Calculated properties

According to rev-vdW-DF2, PbAc2I2 (space group P-3m1) has a magnetic moment of 0.00 μB/atom.
According to r2SCAN meta-GGA, ZnSbAsO6 (space group P312) has a magnetic moment of 0.00 μB/atom.
According to r²SCAN+rVV10, Ti3SnH (space group Pm-3m) (remark: the magnetic order is undecided) has a magnetic moment of 0.00 μB/atom.
At the DFT (PBE) level, Ba3ZrO5 (space group P4/mmm) shows a magnetic moment of 0.00 μB/atom.
At the r2SCAN meta-GGA level, TaReO6 (space group R3) shows a magnetic moment of 0.00 μB/atom.
According to r²SCAN+rVV10, CsYBe4N4 (space group P4/nbm) has a magnetic moment of 0.00 μB/atom.
According to DFT-LDA, LuRe2BC (space group Cmcm) has a magnetic moment of 0.00 μB/atom.
According to r2SCAN meta-GGA, LuYNi (space group Pnma) has a magnetic moment of 0.00 μB/atom.
At the r²SCAN+rVV10 level, Cs2LiScBr6 (space group Fm-3m) shows a magnetic moment of 0.00 μB/atom.
At the r2SCAN meta-GGA level, CaMn4Al8 (space group I4/mmm) shows a magnetic moment of 0.00 μB/atom.
According to r2SCAN meta-GGA, HoRu3B2 (space group P6/mmm) (remark: 4f moments left out) has a magnetic moment of 0.00 μB/atom.
According to r²SCAN+rVV10, Li2CdSe2 (space group P-4m2) has a magnetic moment of 0.00 μB/atom.